First-principles data

A Si atom (in SiH; bonded to H, and to 3 Rh of the surface; one of 2 alike) of reacted Si2H6 (split into H2Si2 (on Rh) and 4 × H (on Rh)) on pristine Rh(111) (at a coverage of 1.01/nm²) was studied in PBEsol ΔSCF on r²SCAN+rVV10 geometries (remark: its lab check passed, but had no case like this; other products may be lower), where its Fermi-referenced Si 2p3/2 XPS binding energy calibrated to a single measured peak equals 99.41 eV. Within r²SCAN, elemental tantalum (Im3̄m, #229) (compressed along the [111] axis, cell otherwise free to relax) is found to have a length of the most stretched Ta–Ta bond at 0% compressive strain of 2.860 angstrom, a length of the most stretched Ta–Ta bond at 0.8% compressive strain of 2.865 angstrom, a length of the most stretched Ta–Ta bond at 2% compressive strain of 2.872 angstrom, a length of the most stretched Ta–Ta bond at 4% compressive strain of 2.887 angstrom, a length of the most stretched Ta–Ta bond at 6% compressive strain of 2.905 angstrom and a length of the most stretched Ta–Ta bond at 8% compressive strain of 2.921 angstrom. A surface Al atom (bonded to 7 Al, and to Cl and Mo of the adsorbate; 0.3 Å above the adsorbate-free surface's top heavy atom) beside the adsorbed product of the step MoCl5 → MoCl4* + Cl* on pristine Al(111) (at a coverage of 0.91/nm²) was studied in r²SCAN on r²SCAN+rVV10 geometries (remark: the product may have lower forms), where its ground-state q_Bader(Al) equals 0.75 e and its q_Bader(Al) with the core hole (hole charge included) equals -0.46 e. Within HSE06 on r²SCAN geometries, a Ga atom (bonded to 4 O; 2.98 Å from the defect) at interstitial H (charge +1; as a hydroxyl; nearest metals Ga at 2.5 Å, Zn at 2.7 Å, In at 2.9 Å, Ga at 3.0 Å and In at 3.0 Å) in low-density a-InGaZnO₄ (ρ = 5.24 g/cm³) (remark: such values missed their lab check; a learned potential made the glass) is found to have a C_Q (e²qQ/h) of ⁷¹Ga of -22.9 MHz. Within scalar-relativistic MP2, an isolated Sn⁰–I⁰ atom pair (lowest-energy state found, with respect to the isolated atoms) (remark: not checked against measurements) is found to have an interaction energy at a separation of 0.9 Å of 486.8 eV, an interaction energy at a separation of 1 Å of 309.4 eV, an interaction energy at a separation of 1.1 Å of 198.7 eV, an interaction energy at a separation of 1.2 Å of 130.0 eV, an interaction energy at a separation of 1.3 Å of 86.61 eV and an interaction energy at a separation of 1.4 Å of 58.33 eV. the P21/c monoclinic phase of Hf₀.₅Zr₀.₅O₂ with Fe dopants at 18.8% of cation sites and charge-neutralizing O vacancies at 4.69% of sites (σ = 0, single SQS configuration, Hf₁₃Zr₁₃Fe₆O₆₁) was studied in r²SCAN+rVV10 (remark: not checked against measurements; an electronic state is unsure), where its K_VRH equals 182 GPa and its shear modulus G (VRH) equals 82 GPa. Within r²SCAN+rVV10 in VASP, benzaldehyde adsorbed on dried amorphous SiO2, with strained, exposed Si and 1.4 free OH per nm² (coverage 0.69 per nm², intact) (remark: this method missed its lab check; one small patch, and a learned potential made the glass; the surface is metastable, as it has a lower form; at best metastable, as a reacted form is lower in r2SCAN+rVV10) is found to have an energy of adsorption, negative when adsorption is favorable of -1.51 eV. A Zn atom (neighbours O at 1.94, 1.98, 2.05, 2.16 and 2.41 Å; nearest metal Zn at 2.81 Å) in amorphous In-Zn oxide (In:Zn = 1:5) (defect-free, quenched sample 2) was studied in r²SCAN (remark: not checked against measurements; a learned potential made the glass), where its initial-state ΔBE(Zn 1s) vs. the Zn mean in the defect-free film equals 0.14 eV. Within LDA, a stack of MoSe2, WSe2 and WSe2 (bottom to top) in AbA BcB CbC stacking (sites lettered from the bottom, anions in capitals, strained to a common lattice) (remark: not checked against measurements) is found to have a separation of the closest atomic planes of layers 1 and 2 (numbered bottom to top) of 3.066 angstrom and a separation of the closest atomic planes of layers 2 and 3 (numbered bottom to top) of 3.066 angstrom. the gas-phase reaction Rh(allyl)(cod) → Rh(allyl) + cod (cod: 1,5-cyclooctadiene) was studied in a collision-limit estimate on ωB97M(2)//PBE0-D3(BJ) (remark: not checked against measurements), where its log10 of the upper limit to the high-pressure-limit rate constant (s⁻¹) at 200 °C equals -14.8, its log10 of the upper limit to the high-pressure-limit rate constant (s⁻¹) at 300 °C equals -8.8 and its log10 of the upper limit to the high-pressure-limit rate constant (s⁻¹) at 400 °C equals -4.6. the fcc Ir(111) / C54 TiSi2(001) junction (listed from the bottom up, matched at 3:1 surface cells, strained by up to 0.7%, close-packed rows parallel, with a the shortest axis and c the longest) was studied in PBEsol + Landauer transport (remark: the same calculation in r2SCAN missed its lab check on sharp joins of pure metals; an idealized interface), where its AR equals 1.44 fΩ m², its mean reflection coefficient for electrons arriving from the bottom Ir layer equals 79.9 %, its mean reflection probability, electrons incident from upper TiSi₂ equals 30.9 % and its specific Landauer conductance (per unit area) equals 0.3837 ×10¹⁵ S/m². Within PBEsol (partly with r²SCAN force constants) + T-matrix and Boltzmann transport, a Ge-for-Al substitution (GeAl) in wurtzite aluminium nitride (P6₃mc, #186) (direction-averaged, defect charge -1, carrier-phonon scattering not included) (remark: the same calculation in r2SCAN missed its lab check on dopants that give free carriers; the defect's scattering is probably a little low) is found to have a concentration of defects at which the phonon thermal conductivity at room temperature falls by 10% of 2e+18 cm^-3 and a concentration of defects at which the phonon thermal conductivity at room temperature falls by 50% of 3.4e+19 cm^-3. solid-state W(C₂H₄)₂(CO)₄ (molecular crystal, space group Aea2, 2 formula units per primitive cell) was studied in PBE0-D4//rev-vdW-DF2 (remark: the same calculation in rev-vdW-DF2 missed its lab check on differences between like compounds; melting and decomposition are ignored; this method overstates metal-organics' vapor pressures, on average over tenfold), where its log10(p_vap/Pa) at -25 °C equals 0.7, its log10(p_vap/Pa) at 25 °C equals 3.2, its log10(p_vap/Pa) at 75 °C equals 4.9 and its sublimation temperature at 1 Torr vapor pressure equals 274 K. The reaction Ca* + HCOOH(g) → Ca(HCOO)* + H* (on O) at a top Ca atom (originally bonded to 5 O) on bare (100) facet of CaO (surface area of 1.37 nm² per cell) was studied in rev-vdW-DF2//r²SCAN+rVV10 (remark: not checked against measurements), where its reaction energy for uptake of the ligand equals -2.07 eV. Within transition-state theory on ωB97M-V//r²SCAN+rVV10, the reaction C6H9* + H* → BuCCH at a full inhibitor layer of 1-hexyne (bound by BuCCH + OH* → C6H9* + H2O; 5.0 per nm²) on OH-terminated amorphous HfO₂ (6.7 OH nm⁻²) (A = 1.19 nm² per cell) (remark: r2SCAN+rVV10 missed its lab check on layers' densities and losses; one patch of a glass that a learned potential made; the loss may only thin the layer; the reference surface relaxed to a lower form) is found to have a log10 of the net rate per site in s⁻¹ at 150 °C, ignoring competing reactions of 3.6, a log10 of the net rate per site in s⁻¹ at 250 °C, ignoring competing reactions of 5.5, a log10 of the net rate per site in s⁻¹ at 350 °C, ignoring competing reactions of 6.8 and a log10 of the net rate per site in s⁻¹ at 450 °C, ignoring competing reactions of 7.7. The band of the Mo-Cl stretch of Cl bonded to Mo and Ru (mixed with the Ru-Cl stretch of Cl bonded to Mo and Ru; one mode per cell) at the reacting site after the step MoO2Cl2 → MoOCl2* + O* on bare Ru(0001) surface (in-plane cell area of 1.0 nm²) was studied in PBEsol (remark: the product may have lower forms), where its average length of the stretching bonds equals 2.366 angstrom. Within r²SCAN+rVV10, a single Mo adatom on Cu(111) with Sn in a quarter of its top layer (remark: this method missed its lab check on metal adatoms; functionals disagree on its spin; the added element's arrangement is assumed) is found to have a ΔE_ads from the free atom (negative = exothermic) of -2.712 eV. Si-H bond cleavage in SiH(SiH₃)₂-H (Si cluster model) by aqueous HCl (reactants plus 3 explicit H2O, preformed etchant complex conc. 1 M, direct non-adduct route) was studied in DLPNO-CCSD(T)/CBS//B3LYP-D4 plus ωB97M-V/SMD solvation (remark: this method missed its lab check), where its activation free energy at 25 °C (largest rise from the reactants or any earlier minimum) equals 112.2 kJ mol⁻¹ and its log10 of the Eyring rate constant per bond (s⁻¹) at 25 °C and 1 M preassociated etchant equals -6.9. Within LDA, rutile TiO₂ with 1 Ti replaced by Hf in a supercell of 8 formula units (single-domain pseudomorphic (101) film on MoO₂, P1 symmetry, referred to the ideal rutile axes, at constant strain and 0 K) (remark: the same calculation in r2SCAN+rVV10 missed its lab check; for one orientation of the dopants; the cell is polar, so this may be a frozen ferroelectric's response; undoped rutile TiO2 comes out much too soft) is found to have an average static permittivity ⟨εs⟩ of 161, a static relative permittivity along the film normal of 152, a static dielectric constant ε0 in the a direction of 126, a static permittivity in the b direction of 177 and a static permittivity εc of 180. Within HSE06, a vanadium-for-Cd substitution in sphalerite-type cadmium(II) telluride (remark: this method missed its lab check) is found to have a q_max (stable charge states) of 1 e and a minimum stable charge q_min of 0.00 e. Within optB88-vdW//rev-vdW-DF2, CH₃NH₂* on the Mo/N-terminated β-Mo₂N(001) surface (remark: the same calculation in rev-vdW-DF2 missed its lab check) is found to have an Ead (negative = bound) of -1.51 eV and a formation energy relative to CH₄(g), NH₃(g) and H₂(g) of -0.48 eV. gaseous SeH(SiMe3) (name: hydrido(trimethylsilyl)selenium) was studied in ωB97M-V without VV10//ωB97X-D3(BJ), where its dipole moment μ equals 1.85 D. Within a collision-limit estimate on PBE0-D3(BJ), the gas-phase reaction WF5(OSiMe3) → WF5 + OSiMe3 (remark: not checked against measurements) is found to have a log10 of the upper limit to the high-pressure-limit rate constant (s⁻¹) at 200 °C of -29.1, a log10 of the upper limit to the high-pressure-limit rate constant (s⁻¹) at 300 °C of -20.6 and a log10 of the upper limit to the high-pressure-limit rate constant (s⁻¹) at 400 °C of -14.6. the electron-attachment-induced fragmentation of vapor-phase PbF₂ into PbF⁻ and neutral F was studied in B2GP-PLYP-D3(BJ)//ωB97X-D3(BJ) (remark: not checked against measurements), where its thermodynamic threshold energy at 0 K equals 3.50 eV.